DFT results

an SnS-type monolayer of GeSe, at +4% strain along the zigzag axis with the other axis held, relaxed from a polar start
functional: DFT-LDA
remark: not checked against measurements; another form is lower than the polar one
valence band maximum with respect to the top-surface vacuum level: -4.817 eV
E_C − E_vac,top: -3.884 eV

a parallel bilayer of SnSe2 in AbC AbC stacking, sites lettered from the bottom, anions in capitals
functional: rev-vdW-DF2 with spin-orbit coupling
remark: not checked against measurements
valence band maximum at the Γ point with respect to the top-surface vacuum level: -6.053 eV
share of the VBM partial charge density in layer 1 from the bottom: 50 %
share of the VBM partial charge density in layer 2 from the bottom: 50 %
CBM energy at the M point referenced to the top-surface vacuum level: -5.540 eV
CBM weight on layer 1 from the bottom: 50 %
CBM weight on layer 2 from the bottom: 50 %

AbC/AcB structure of antiparallel (AP) bilayer SnS2, in-plane lattice strained -2% along both axes, site letters run upward, cations lowercase and anions uppercase
functional: HSE06 on r2SCAN+rVV10 geometries
remark: not checked against measurements
VBM with respect to the top-side vacuum level (at 0.27 of the way from Γ to M): -7.202 eV
share of the VBM partial charge density in layer 1 from the bottom: 52 %
share of the VBM partial charge density in layer 2 from the bottom: 48 %
CBM energy at the M point referenced to the top-surface vacuum level: -4.924 eV
CBM weight on layer 1 from the bottom: 42 %
CBM weight on layer 2 from the bottom: 57 %

a parallel bilayer of HfS2 on GaS in AbbA CaB stacking, sites lettered from the bottom, anions in capitals, strained to a common lattice
functional: rev-vdW-DF2 with spin-orbit coupling
remark: not checked against measurements
valence band maximum with respect to the top-side vacuum level, at 0.20 of the Γ→K distance: -6.278 eV
share of the VBM partial charge density in layer 1 from the bottom: 85 %
share of the VBM partial charge density in layer 2 from the bottom: 15 %
CBM energy at the M point referenced to the top-surface vacuum level: -5.366 eV
CBM weight on layer 1 from the bottom: 1 %
CBM weight on layer 2 from the bottom: 99 %

5-layer stack of WSe2 in AbA BcB CbC BcB AbA stacking, bottom-up stacking notation, uppercase anions
functional: optB86b-vdW
remark: not checked against measurements
valence band maximum with respect to the top-surface vacuum level: -5.008 eV
E_C − E_vac,top: -3.943 eV

4L MoSe2 (AbA/BcB/AbA/BcB), bottom-up stacking notation, uppercase anions
functional: rev-vdW-DF2
remark: not checked against measurements
valence band maximum with respect to the top-surface vacuum level: -5.262 eV
E_C − E_vac,top: -4.316 eV

bilayer of α-In2Se3-type Ga2S3 (fourfold side down) on α-In2Se3-type Ga2S3 (fourfold side up) in AcBbA CbBaC stacking, bottom-up stacking notation, uppercase anions
functional: rev-vdW-DF2
remark: not checked against measurements
valence band maximum with respect to the top-surface vacuum level: -6.956 eV
E_C − E_vac,top: -5.469 eV

5-layer stack of InSe in AbbA BccB CaaC AbbA BccB stacking, bottom-up stacking notation, uppercase anions
functional: DFT-LDA
remark: not checked against measurements
valence band maximum with respect to the top-surface vacuum level: -5.512 eV
E_C − E_vac,top: -4.920 eV

a parallel bilayer of BN in Ab Bc stacking, under a vertical pressure of 4 GPa, sites lettered from the bottom, anions in capitals
functional: rev-vdW-DF2 with spin-orbit coupling
remark: not checked against measurements
VB edge position at K relative to E_vac on the upper side: -5.840 eV
share of the VBM partial charge density in layer 1 from the bottom: 100 %
share of the VBM partial charge density in layer 2 from the bottom: 0.00 %
CBM energy at the M point referenced to the top-surface vacuum level: -1.485 eV
CBM weight on layer 1 from the bottom: 31 %
CBM weight on layer 2 from the bottom: 69 %

MoSSe/MoSe2 bilayer (AbA CaC stacking, top layer ordered S-Mo-Se from the interface outward), stacking listed bottom to top, anions in uppercase, layers strained to a common in-plane lattice constant
functional: rev-vdW-DF2 with spin-orbit coupling
remark: not checked against measurements
VB edge position at K relative to E_vac on the upper side: -4.705 eV
share of the VBM partial charge density in layer 1 from the bottom: 99 %
share of the VBM partial charge density in layer 2 from the bottom: 1 %
CBM energy at the K point referenced to the top-surface vacuum level: -4.005 eV
CBM weight on layer 1 from the bottom: 0.00 %
CBM weight on layer 2 from the bottom: 100 %

a 5-layer stack of WS2 in AbA BcB CaC BcB CaC stacking, sites lettered from the bottom, anions in capitals
functional: DFT-LDA
remark: not checked against measurements
valence band maximum with respect to the top-surface vacuum level: -5.320 eV
E_C − E_vac,top: -4.366 eV

parallel bilayer HfS2 with AbC BcA stacking, bottom-up stacking notation, uppercase anions
functional: r2SCAN+rVV10
remark: not checked against measurements
valence band maximum at the Γ point with respect to the top-surface vacuum level: -6.696 eV
share of the VBM partial charge density in layer 1 from the bottom: 50 %
share of the VBM partial charge density in layer 2 from the bottom: 50 %
CBM energy at the M point referenced to the top-surface vacuum level: -5.221 eV
CBM weight on layer 1 from the bottom: 50 %
CBM weight on layer 2 from the bottom: 50 %

3-layer MoS2 slab with the stacking sequence AbA-BaB-AbA, bottom-up stacking notation, uppercase anions
functional: rev-vdW-DF2
remark: not checked against measurements
valence band maximum with respect to the top-surface vacuum level: -5.619 eV
E_C − E_vac,top: -4.552 eV

an NbOI2-type monolayer of NbOCl2, at +1% biaxial strain, relaxed from a polar start
functional: PBEsol with spin-orbit coupling
remark: not checked against measurements
valence band maximum relative to the vacuum above (at 0.58 of the way from X to S): -5.932 eV
CBM energy at the Y point referenced to the top-surface vacuum level: -5.066 eV

1L CuInP2S6 (CuInP2S6 structure type), relaxed from a polar start, dipole pointing up
functional: PBEsol with spin-orbit coupling
remark: not checked against measurements; another form is lower than the polar one
valence band maximum at the Γ point with respect to the top-surface vacuum level: -5.797 eV
conduction band minimum at Γ relative to the top vacuum level: -4.097 eV

an antiparallel bilayer of CdI2-type ZnCl2 on H-MoTe2 in AbA BaC stacking, sites lettered from the bottom, anions in capitals, strained to a common lattice
functional: optB86b-vdW
remark: not checked against measurements
valence band maximum with respect to the top-surface vacuum level: -4.922 eV
E_C − E_vac,top: -3.781 eV

MoSe2/WSe2/WSe2 van der Waals heterostructure (bottom/middle/top) in the AbA/CaC/AcA configuration, stacking listed bottom to top, anions in uppercase, layers strained to a common in-plane lattice constant
functional: DFT-LDA
remark: not checked against measurements
valence band maximum with respect to the top-surface vacuum level: -5.113 eV
E_C − E_vac,top: -4.084 eV

an antiparallel bilayer of boron phosphide on WS2 in AbA Ba stacking, sites lettered from the bottom, anions in capitals, strained to a common lattice
functional: DFT-LDA
remark: not checked against measurements
valence band maximum with respect to the top-surface vacuum level: -5.303 eV
E_C − E_vac,top: -4.479 eV

antiparallel-stacked heterobilayer of ZrS2 atop H-phase MoTe2 with the stacking sequence AbA BaC, stacking listed bottom to top, anions in uppercase, layers strained to a common in-plane lattice constant
functional: optB86b-vdW
remark: not checked against measurements; rough, as the gap is nearly or fully closed
valence band maximum with respect to the top-surface vacuum level: -5.566 eV
E_C − E_vac,top: -5.573 eV

an antiparallel bilayer of HfSe2 in AbC AcB stacking, at +4% biaxial strain, sites lettered from the bottom, anions in capitals
functional: rev-vdW-DF2
remark: not checked against measurements
valence band maximum with respect to the top-surface vacuum level: -5.962 eV
E_C − E_vac,top: -5.088 eV

parallel bilayer PtSe2 with AbC BcA stacking, bottom-up stacking notation, uppercase anions
functional: DFT-LDA
remark: not checked against measurements
valence band maximum with respect to the top-surface vacuum level: -5.346 eV
E_C − E_vac,top: -4.746 eV

SnS2/Ga2S3 heterobilayer with polar α-In2Se3-type Ga2S3, 1×1-on-1×1 interface, polar layer strained to the common lattice, its dipole oriented away from the SnS2 adjoining its hexacoordinate side
functional: rev-vdW-DF2 with spin-orbit coupling
remark: not checked against measurements
VBM with respect to the top-side vacuum level (at 0.28 of the way from Γ to M): -6.937 eV
share of the VBM partial charge density in layer 1 from the bottom: 10 %
share of the VBM partial charge density in layer 2 from the bottom: 90 %
conduction band minimum at Γ relative to the top vacuum level: -5.542 eV
CBM weight on layer 1 from the bottom: 94 %
CBM weight on layer 2 from the bottom: 6 %

WS2/Ga2S3 heterobilayer with polar α-In2Se3-type Ga2S3, WS2 (2×2) rotated 30° on the six-coordinate face of the polar monolayer (√3×√3), the latter strained to match and polarized away from the interface
functional: r2SCAN+rVV10
remark: not checked against measurements
valence band maximum relative to the vacuum above (at Γ in the supercell's folded zone): -5.947 eV
share of the VBM partial charge density in layer 1 from the bottom: 7 %
share of the VBM partial charge density in layer 2 from the bottom: 93 %
vacuum-aligned CBM (top-surface vacuum, supercell Γ): -5.162 eV
CBM weight on layer 1 from the bottom: 96 %
CBM weight on layer 2 from the bottom: 4 %

single-layer Bi2Se3 on top of polar single-layer α-In2Se3, 1×1-on-1×1 interface, polar layer strained to the common lattice, its dipole oriented away from the Bi2Se3 adjoining its hexacoordinate side
functional: rev-vdW-DF2
remark: not checked against measurements
valence band maximum with respect to the top-surface vacuum level: -6.051 eV
E_C − E_vac,top: -5.644 eV